Computed values

## Cu3Zn(110) slab [Pmmm], 6.3 Å thick film
PBE results
remark: doubtful: it includes the strain energy of another functional's geometry
surface energy: 1.46 J/m²

## FPPbZn(100) slab [P4/nmm], 7.9 Å thick film
PBE results
remark: doubtful: it includes the strain energy of another functional's geometry
surface energy: 0.41 J/m²

## Mg4Se3Te(010) slab [Cm], 4.3 Å thick film
LDA results
remark: doubtful: it includes the strain energy of another functional's geometry
surface energy: 0.48 J/m²

## MoSi6W2(001) slab [C222], 6.6 Å thick film
WC results
remark: doubtful: it includes the strain energy of another functional's geometry
surface energy: 2.27 J/m²

## IrPtSi2(100) slab [Pmn21], 5.3 Å thick film
PET-OMat-S (machine-learned potential) results
surface energy: 1.77 J/m²

## CaO2Zn(11-20) slab [R-3m], 8.0 Å thick film
r2SCAN results
surface energy: 1.41 J/m²

## bcc niobium(110) slab, 14.0 Å thick film
MEAM (force field) results
surface energy: 2.27 J/m²
experiment: Nb (Im-3m): mean surface energy = 2.1 J/m² (high temperature, near melting point)

## tin monosulfide (SnS) [Pnma], (010) facet, 10.0 Å thick film
MACE-MPA-0 (machine-learned potential) results
surface energy: 0.37 J/m²

## manganosite (manganese(II) oxide), (001) facet, 4.3 Å thick film
optB88-vdW results
remark: not the ground state
surface energy: 0.94 J/m²

## C2NbV(11-20) slab [P-6m2], 6.1 Å thick film
PBEsol results
surface energy: 3.24 J/m²

## MgO2Zn(11-20) slab [P3m1], 4.9 Å thick film
PBEsol results
surface energy: 1.27 J/m²

## C2HfSi(11-20) slab [P3m1], 8.4 Å thick film
PET-OMAD-S (machine-learned potential) results
surface energy: 1.43 J/m²